Simulation summary

initially clean Cu(111) with 9.1 F atoms added per nm², recoil ejection of CuF from the surface, kick along the outward normal to the group CuF as a whole with ligands that it shared with its neighbours, which has 9 Cu-Cu, 1 Cu-F and 2 F-Cu bonds to the surface and whose Cu lies 1.33 Å below the highest atom, 0.66 nm² cell at 0 K by r²SCAN → mean Bader charge of the Cu bonded to it (before the kick) 0.20 e, mean Bader charge of the F bonded to it (before the kick) -0.67 e